First-principles data

Task: estimate the HSE06 on r²SCAN geometries result for a Zn atom (neighbours O at 1.86, 1.94, 2.19 and 2.26 Å; nearest metal Zn at 2.84 Å; 2.59 Å from the defect) at interstitial H (charge +1; as a hydroxyl; nearest metals Zn at 2.5 Å, Ga at 2.5 Å, Zn at 2.5 Å, Zn at 2.6 Å and Zn at 2.7 Å) in amorphous ternary oxide containing gallium and zinc in a mole ratio of 1 to 5 (remark: such values missed their lab check; a learned potential made the glass).
Answer: ⁶⁷Zn quadrupolar coupling constant C_Q -40.1 MHz and electric field gradient asymmetry parameter 0.80

Q: What does LAK ΔSCF on r²SCAN geometries give for a Ga atom (neighbours O at 1.90, 1.90, 1.95 and 2.05 Å; H at 1.66 Å; nearest metal Ga at 2.86 Å; 1.66 Å from the defect) at an O vacancy holding two H (charge 0; as two H on metals; the missing O was bonded to 3 Ga; nearest metals Ga at 2.0 Å, Ga at 2.1 Å, Ga at 2.5 Å, Ga at 3.4 Å and In at 3.5 Å) in amorphous ternary oxide containing indium and gallium in a mole ratio of 1 to 5 (remark: not checked against measurements; a learned potential made the glass)?
A: The Ga 2p core-level shift (CLS) from the mean Ga binding energy in the pristine film is -0.23 eV.

Q: What does rev-vdW-DF2 give for Al(C₂H₅)I on aluminum-terminated D0₂₃-structured ZrAl₃(110) (remark: some starts fell apart, so it may be short-lived)?
A: The Bader charge on the adsorbate (net) is -0.55 e, the adsorption-induced work function shift Δφ for a surface area of 1.47 nm² per adsorbate is 0.09 eV and the highest unscaled harmonic adsorbate frequency ω_max is 2982 1/cm.

Task: estimate the r²SCAN+rVV10 result for an F atom (bonded to 2 Hf of the surface) of reacted HF (split into F (on Hf) and H (on Cl)) on monoclinic HfO₂(-111) chlorinated to 2.3 terminal and 6.9 bridging Cl per nm² (coverage 0.76 per nm²) (remark: other products may be lower).
Answer: shortest F–Hf bond length to the surface 2.10 angstrom, largest F(adsorbate)–Hf(surface) bond distance 2.20 angstrom and z − z(top heavy atom of the adsorbate-free surface) -1.2 angstrom

Q: What does rev-vdW-DF2 give for an ordered monolayer of the silanetriol C6H3F5O3Si (O-H* + R-Si(OH)3 → O-Si(OH)2R* + H2O, R = pentafluorophenyl) on 4H-SiC(0001), with one OH on each top Si atom (4.07 molecules per nm², 2 per cell) (remark: this kind of calculation missed its lab check; on the hexagonally stacked one of this polytype's two terraces; such tilts were far too large; the silanes aren't cross-linked)?
A: The average tilt of the tails away from the perpendicular to the surface is 17 °.

Task: estimate the GGA-PBEsol result for the band of the antisymmetric Si-C stretch of CH3 bonded to Si (mixed with the rock of CH3 bonded to Si; skeletal bend at Si bonded to two C and two O; one mode per cell) at the reacting site after the step O-H* + SiMe3(OMe) → O-SiMe2(OMe)* + CH4 on α-cristobalite SiO₂(101) surface with 4.9 single silanol groups per nm² (1.6 nm² cell) (remark: not checked against measurements; the product may have lower forms).
Answer: infrared intensity per cell for polarization perpendicular to the surface 11 km/mol

Task: estimate the DD-RSH-CAM result for a potassium-on-magnesium substitution in orthorhombic magnesium zinc oxide (MgZnO₂) (space group No. 26) (an ordered alloy) (remark: this method missed its lab check on levels).
Answer: zero-phonon line energy E_ZPL for capture of an electron by the defect with charge 0 3.20 eV, reorganization energy for electron capture by the q = 0 defect 1.21 eV, average vibrational quantum for electron capture by a centre of charge 0 49 meV, HR factor S, lower limit (e⁻ capture, charge state 0) 24.7, classical nonradiative multiphonon (NMP) barrier for electron capture in charge state 0 0.81 eV and PL peak position for radiative electron capture by the 0 charge state 1.99 eV

Q: What does optB86b-vdW on r²SCAN geometries give for Bi on Nb's site in NbC (space group Fm-3m) (rich limits set by the pure elements or spontaneous vacancies, ignoring other compounds) (remark: not checked against measurements)?
A: The solution energy of Bi under Nb-rich conditions, relative to bulk Bi is 6.20 eV and the solution energy of Bi under C-rich conditions, relative to bulk Bi is 6.08 eV.

Task: estimate the RPBE//rev-vdW-DF2 result for the surface reaction Ru(acac)3(ads) → Ru(acac)2(ads) + acac(ads) on Ru(0001) at an initial Al coverage of 13.2 nm⁻² (1.59 nm² cell, acac: acetylacetonate) (remark: the surface itself rearranges; the search may have missed a lower arrangement of the layer; DFT didn't follow the whole path; the clean surface's value is doubtful).
Answer: transition-state energy relative to that on the clean surface, both referenced to the gas phase 0.07 eV

Q: What does ωB97X-D3(BJ) give for the pre-reaction complex of the gas-phase ligand exchange WOF₄ + Al(C₂H₅)₃ → WO(C₂H₅)F₃ + Al(C₂H₅)₂F (singlet)?
A: The S − ΣS(free reactants) at 298 K, 1 bar is -170.4 J/(mol K), the length of the additional W-C bond between the two reactants is 3.09 angstrom, the Mayer bond index of the additional W–C bond joining the two reactants is 0.16 and the Hirshfeld charge of the first reactant fragment is 0.15 e.

Task: estimate the transition-state theory with Eckart tunneling on r²SCAN-D4//ωB97X-D3(BJ) result for the oxidative addition reaction RuCl₄ + N₂H₄ → Ru(NH₂)₂Cl₄ in the gas phase (remark: the same calculation in ωB97M-V missed its lab check on rates; a ground state's spin is unsure; spin-contaminated; needs a change of spin, so may be far slower; may be far slower at low pressure; the pair may be trapped as a complex).
Answer: log10(k∞/cm³ molecule⁻¹ s⁻¹) at 100 °C on the triplet surface -11.2, log10(k∞/cm³ molecule⁻¹ s⁻¹) at 200 °C on the triplet surface -11.7, log10(k∞/cm³ molecule⁻¹ s⁻¹) at 300 °C on the triplet surface -11.9 and log10(k∞/cm³ molecule⁻¹ s⁻¹) at 400 °C on the triplet surface -12.0

Task: estimate the r²SCAN result for an O atom (bonded to 1 In and 3 Zn; 3.23 Å from the defect) at interstitial H (charge -1; as H on metal; nearest metals Zn at 1.6 Å, In at 2.2 Å, Zn at 2.4 Å, In at 3.1 Å and Zn at 3.1 Å) in amorphous ternary oxide containing indium and zinc in a mole ratio of 1 to 2 (remark: such values missed their lab check; a learned potential made the glass; usually not the lowest form at this charge).
Answer: ¹⁷O quadrupolar coupling constant C_Q -0.76 MHz and electric field gradient asymmetry parameter 0.30

Q: What does HSE give for an oxygen divacancy in monoclinic IGZO (space group No. 10) (Ga and Zn ordered in rows, charge +1, spin 1/2, on the O site with 3 In and 1 Zn at a mean 2.12 Å and the O site with 3 In and 1 Zn at a mean 2.12 Å, about C2h symmetry) (remark: this charge is never the stable one)?
A: The spin population summed over all Ga atoms is 0.02 electrons, the spin population summed over all In atoms is 0.45 electrons, the spin population summed over all O atoms is 0.38 electrons and the spin population summed over all Zn atoms is 0.15 electrons.

Task: estimate the harmonic transition-state theory on r²SCAN+rVV10//rev-vdW-DF2 result for the splitting of surface-bound MoI₄ into adsorbed MoI₃ and one iodine adatom on the silicon-terminated (112) face of tetragonal MoSi₂ precovered with 7.3 hydrogen atoms per square nanometer (1.24 nm² cell) (remark: the same calculation in rev-vdW-DF2 missed its lab check on clean surfaces' barriers; the surface itself rearranges; the layer rearranges into a higher form than its reference, and a lower one may exist; may be too fast, as any rise to the separated fragments isn't counted).
Answer: log₁₀ of the reaction probability per gas-surface collision at 300 °C, without blocking by the layer 0.0

Task: estimate the r²SCAN result for an O atom (bonded to 1 In and 2 Ga at 1.83 to 2.09 Å) in amorphous multicomponent oxide with In, Ga and Zn cations in a mole ratio of 3:2:1 (defect-free, quenched sample 3) (remark: such values missed their lab check; a learned potential made the glass).
Answer: ¹⁷O quadrupolar coupling constant C_Q 4.39 MHz and electric field gradient asymmetry parameter 0.54

Task: estimate the r²SCAN+rVV10 result for the SnSSe-on-ZrSe₂ bilayer, AbC AbC stacked, with the SnSSe layer ordered S-Sn-Se upward (sites lettered from the bottom, anions in capitals, strained to a common lattice) (remark: not checked against measurements).
Answer: interlayer distance between facing atomic planes 3.005 angstrom, electrostatic potential step Δφ across the slab (vacuum above minus below) 237.8 mV, in-plane rigid-layer mode frequency 18.0 1/cm, out-of-plane rigid-layer mode frequency 30.5 1/cm and areal density of electrons transferred from the bottom to the top layer 2.82 ×10¹² cm⁻²

Task: estimate the GGA-PBEsol result for Ni₃₆Al₅₄O₁₀ in the amorphous state (melt-quenched) (remark: its elements have begun to separate, so it may depend on the cell's size; a learned potential made the glass).
Answer: min. O–O NN distance 2.42 angstrom, closest O···Ni contact 2.50 angstrom, closest O···Al contact 1.74 angstrom, min. Ni–Ni NN distance 2.25 angstrom, closest Ni···Al contact 2.25 angstrom and min. Al–Al NN distance 2.49 angstrom

Q: What does HSE give for a titanium-on-indium substitution adjacent to an indium vacancy in bixbyite indium oxide (on the In site with 6 O neighbours at a mean 2.18 Å and the In site with 6 O neighbours at a mean 2.19 Å, net spin 1 μB at charge -1 and 0 μB at charge -2, in a metastable form at charge -1) (remark: one charge is never the lowest (negative U); the carrier changes its orbital on the way; such barriers missed their lab check, and real ones can be far lower)?
A: The classical electron-capture energy barrier from the crossing of the configuration-coordinate curves, initial charge -1 is 0.00 eV and the Marcus-theory energy barrier to electron capture, initial charge -1 is 0.00 eV.

Q: What does r²SCAN+rVV10//rev-vdW-DF2 give for SiHI₂ adsorbed on the silicon-terminated (112) face of tetragonal WSi₂ already covered with 12.9 oxygen atoms per square nanometer (1.24 nm² cell) (remark: the same calculation in rev-vdW-DF2 missed its lab check on clean surfaces; the surface itself rearranges; an adsorbed state may be short-lived; may include a further rebuilding of the surface)?
A: The coverage-induced change in adsorption energy from the clean surface (positive if weaker) is 0.81 eV.

Q: What does r²SCAN give for Pb on Si's site in ZrSiO4 (space group I41/amd) (remark: the spin is unsure; this charge state isn't settled)?
A: The μ_Pb in the PAW sphere at defect charge state q = +3 is 0.00 μB and the μ_Pb in the PAW sphere at defect charge state q = -1 is 0.25 μB.

Task: estimate the HSE result for an O vacancy near the interface of HfO₂/SiO₂ on Si(001) (0.1 Å into the amorphous SiO2 from interface 3, the second interface of SiO2 with HfO2, at a site bonded to 3 Hf, Fermi level at the VBM of Si, against O2 molecules) (remark: one site in one model; not checked against measurements).
Answer: formation energy of the defect with charge q = +1 5.62 eV and formation energy of the defect with charge q = 0 5.98 eV

Task: estimate the HISS result for a magnesium-on-silicon substitution adjacent to a silicon antisite on the nitrogen site in β-silicon nitride (on the N site with 3 Si neighbours at a mean 1.74 Å, net spin 0 μB at charge -1 and 1 μB at charge -2, in a metastable form at charge -1) (remark: such barriers missed their lab check, and real ones can be far lower).
Answer: Marcus-theory energy barrier to electron capture, initial charge -1 0.14 eV and Marcus activation energy for hole capture by the defect in charge state -2 1.48 eV

Task: estimate the ωB97M-V/SMD//B3LYP-D4 result for TS1 (aqueous Ge–O cleavage by OH⁻, Ge(OH)₃-OGe(OH)₃ cluster model of GeO₂) (4 further explicit waters, etchant at 1 mol/L, associative path; at this point: Ge-O forms and H transfer).
Answer: Ge–O(leaving group) Wiberg bond index 0.69, IAO charge on the central Ge atom 1.71 e, IAO charge q(O) of the leaving atom -0.96 e and Wiberg bond order of the Ge–O bond being formed 0.41

Q: What does RPBE give for C grain-boundary diffusion in the Σ = 11 (113)[1-10] symmetric tilt GB of FCC Au (remark: the same calculation in r2SCAN missed its lab check)?
A: The relative energy of substitutional C, referenced to the most stable C state there is 0.13 eV and the E(C_i) − E(most stable C state there) is 0.00 eV.

Task: estimate the r²SCAN+rVV10 result for monolayer HfSSe on monolayer GaSe, Se-Hf-S from the bottom, in AbbA BaC stacking (sites lettered from the bottom, anions in capitals, strained to a common lattice) (remark: not checked against measurements).
Answer: valence band maximum with respect to the top-side vacuum level, at 0.17 of the Γ→K distance -5.926 eV, fraction of the VBM probability density in layer 1 from the bottom 87 %, fraction of the VBM probability density in layer 2 from the bottom 13 %, M-valley conduction band edge Ec relative to the vacuum level on the upper side -4.928 eV, proportion of the conduction-band-edge state localised in layer 1 from the bottom 0.00 % and proportion of the conduction-band-edge state localised in layer 2 from the bottom 100 %

Task: estimate the rev-vdW-DF2 result for the reaction HCOOH* → HCO* + OH* on Mo(321) precovered with 1.2 C6H6 per nm² (1.67 nm² cell).
Answer: r(C···O) of the scissile bond in the transition structure 1.90 angstrom, modulus of the imaginary harmonic frequency of the transition structure on a rigid slab 353 1/cm, q_Bader(ads) at the TS -1.20 e and ZPE correction to the forward barrier -0.06 eV

Q: What does HSE give for a gallium-on-hafnium substitution adjacent to a tungsten-on-hafnium substitution in HZO (space group No. 7) (polar orthorhombic phase, Hf and Zr in alternate (001) planes, charge 0, spin 1/2, about C1 symmetry, nucleus: O with 1 W at 1.94 Å, 1 Hf at 2.22 Å and 1 Zr at 2.22 Å, 1.94 Å from the atom with the most spin)?
A: The smallest-magnitude principal value of the ¹⁷O hyperfine tensor is 8.25 MHz, the intermediate-magnitude principal value of the ¹⁷O hyperfine tensor is 10.2 MHz, the principal component of A(¹⁷O) with the largest absolute value is -18.0 MHz and the core spin-polarisation contribution to A_iso(¹⁷O) is 4.89 MHz.

Q: What does r²SCAN+rVV10 give for a C atom (in C4F3; bonded to C and F, and to O of the surface; C-C 1.34 Å, C-F 1.36 Å, C-surface O 1.26 Å) of reacted hexafluorobutadiene (split into 3 × F (on La) and C4F3 (on La and O)) on adsorbate-free hexagonal La₂O₃(0001) (coverage 0.83 per nm²) (remark: other products may be lower)?
A: The z − z(top heavy atom of the adsorbate-free surface) is 2.1 angstrom.

Task: estimate the ωB97X-D3(BJ) result for the protonolysis reaction NiCl₂(g) + HI(g) → NiClI(g) + HCl(g).
Answer: ΔS_rxn at 298 K and 1 bar 3.5 J/(mol K) and reaction zero-point energy change ΔE_ZPE 2.4 kJ mol⁻¹

Task: estimate the TASK result for As on Ga's site with added H near the interface of Al2O3 on cation-terminated In0.5Ga0.5As(001) (0.6 Å into the In0.5Ga0.5As from interface 1, the upper cation-terminated (001) face of In0.5Ga0.5As against Al2O3) (remark: one site in one model; a metastable level in HSE06; the passivant doesn't stay bonded at the defect; the same calculation in HSE06 missed its lab check).
Answer: defect transition level (+3/+2) above EV of In₀.₅Ga₀.₅As 0.07 eV

Task: estimate the r²SCAN ΔSCF on r²SCAN+rVV10 geometries result for an O atom (in C5H13AlO; bonded to C and Al, and to Si of the surface) of reacted AlMe2(OiPr) (turned into C5H14AlO2 (with OH from the slab, on Si)) on dimer-reconstructed Si₀.₅Ge₀.₅(100) bearing OH on Si and H on Ge in all dimers, in an alternating left-right pattern along the row (coverage 0.82 per nm²) (remark: not checked against measurements; one random arrangement of the alloy; other products may be lower).
Answer: O 1s core-level shift (CLS) referenced to the O with bonded neighbors C and Al in the free Me2Al(OiPr) molecule 0.19 eV, initial-state part of the O 1s shift (relative to O bonded to C and Al in gaseous AlMe2(OiPr)) 2.23 eV and final-state (screening) part of the O 1s shift (relative to O bonded to C and Al in gaseous AlMe2(OiPr)) -2.04 eV

Q: What does GGA-PBEsol give for AlN:Y (33.3 cat%), layered hexagonal structure with the layers fixed flat (clamped to the wurtzite phase's (0001) plane at +1% biaxial strain, one quasi-random Al32Y16N48 cell) (remark: not checked against measurements)?
A: The relative energy with respect to the wurtzite film is 244.8 meV per formula unit.